{"compound": "Cu7Ag2", "space_group": "#162", "system": "point defect V_Cu (q = 0) (next to 6 Ag and 6 Cu), 27 atoms per supercell", "method": "HSE12s", "density of states within about 0.4 eV of the Fermi level [states/eV per atom]": 0.240}
{"compound": "NbMo2CrN4", "space_group": "P3m1", "method": "HSE12s", "remark": "doubtful: the cell isn't fully relaxed", "density of states within about 0.4 eV of the Fermi level [states/eV per atom]": 0.396}
{"compound": "MgY2Pd3", "space_group": "P4/mmm", "method": "DFT (r2SCAN)", "density of states within about 0.4 eV of the Fermi level [states/eV per atom]": 0.448, "shear modulus (Hill average) [GPa]": 35.87, "Young's modulus (Hill average) [GPa]": 95.74, "elastic constant C11 [GPa]": 137.7, "elastic constant C12 [GPa]": 70.51, "elastic constant C13 [GPa]": 74.53}
{"compound": "AgSc3Mg4", "space_group": "#123", "system": "point defect Ti_Sc (14-fold site), 1 out of 12", "method": "DFT (r2SCAN)", "remark": "doubtful: the cells may be in different spin or electronic states, so their differences needn't come from the stated change", "density of states within about 0.4 eV of the Fermi level [states/eV per atom]": 0.691}
{"compound": "Pt2TaSSe5", "space_group": "#156", "system": "point defect Ta_i (q = 0), 36 atoms per supercell", "method": "r2SCAN+SOC", "density of states within about 0.4 eV of the Fermi level [states/eV per atom]": 0.357}
{"compound": "Ta4Ba3O12", "space_group": "#229", "method": "rMS-RPBEl", "density of states within about 0.4 eV of the Fermi level [states/eV per atom]": 0.175}
{"compound": "NbTaN2", "space_group": "#189", "method": "DFT (PBEsol)", "density of states within about 0.4 eV of the Fermi level [states/eV per atom]": 0.116}
{"compound": "PdCo3", "space_group": "#187", "method": "DFT (r2SCAN)", "density of states within about 0.4 eV of the Fermi level [states/eV per atom]": 0.759, "spin polarisation near the Fermi level [%]": -66.22, "largest spin moment on one atom [μB]": 1.906}
{"compound": "gamma-Nb4N3", "method": "optPBE-vdW", "density of states within about 0.4 eV of the Fermi level [states/eV per atom]": 0.410}
{"compound": "Al2YLa", "space_group": "#123", "system": "point defect Ge_Al, 1 out of 16", "method": "DFT (PBEsol)", "density of states within about 0.4 eV of the Fermi level [states/eV per atom]": 0.511}
{"compound": "CsCl-type uranium monoarsenide", "system": "point defect V_U (q = 0), 32 atoms per supercell", "method": "DFT (LDA)", "density of states within about 0.4 eV of the Fermi level [states/eV per atom]": 2.418, "spin polarisation near the Fermi level [%]": 70.99, "net spin moment of the cell [μB]": 34.5, "largest spin moment on one atom [μB]": 1.956}
{"compound": "InPdU", "space_group": "#157", "system": "point defect V_In (q = 0), 27 atoms per supercell", "method": "rVV10", "density of states within about 0.4 eV of the Fermi level [states/eV per atom]": 1.838, "spin polarisation near the Fermi level [%]": 61.50, "net spin moment of the cell [μB]": 21.84, "largest spin moment on one atom [μB]": 2.161}
{"compound": "Fe5Si3", "space_group": "P63/mcm", "system": "Li substituting for Fe (8-fold site), 3.33% Li", "method": "hybrid DFT (HSE06)", "density of states within about 0.4 eV of the Fermi level [states/eV per atom]": 0.251, "spin polarisation near the Fermi level [%]": -24.65, "net spin moment of the cell [μB]": 61.91, "largest spin moment on one atom [μB]": 2.641}
{"compound": "UVC2", "space_group": "Pnma", "method": "DFT (PBEsol)", "remark": "doubtful: the average over energy may be far from the value at the Fermi level itself, and can even change the other way", "density of states within about 0.4 eV of the Fermi level [states/eV per atom]": 0.955}
{"compound": "Ru3ZrC", "space_group": "#221", "system": "point defect Y_Zr, 1 out of 8", "method": "r2SCAN+D3(BJ)", "density of states within about 0.4 eV of the Fermi level [states/eV per atom]": 0.315}
{"compound": "In6Ag3Ba2", "space_group": "#157", "system": "point defect In_Ba (q = 0), 33 atoms per supercell", "method": "r2SCAN+SOC", "density of states within about 0.4 eV of the Fermi level [states/eV per atom]": 0.462}